DFT results

When an In atom (with a share of the trapped electrons; neighbours O at 2.13, 2.18, 2.25 and 2.30 Å; nearest metal In at 2.84 Å; 4.41 Å from the defect) at interstitial H (charge -1; as a hydroxyl; nearest metals In at 2.4 Å, In at 2.5 Å, In at 2.8 Å, In at 2.9 Å and In at 2.9 Å) in amorphous 4:1:1 indium-gallium-zinc oxide is calculated with LAK ΔSCF on r2SCAN geometries (remark: not checked against measurements; a learned potential made the glass; it may ionize in a larger cell; metals trap two of the electrons, and in HSE06 such forms are almost never as stable as charge +1; includes a lasting rearrangement of the glass; without the cell's charged background, about 0.2 eV higher per unit of positive charge), the core-level In 3d binding-energy shift (relative to its element's mean in the defect-free film) is -0.27 eV.